Within DFT (r2SCAN), Ca1 Cu1 Li1 S4 Si1 (space group P3<sub>1</sub>) is found to have an ε(0) of 13.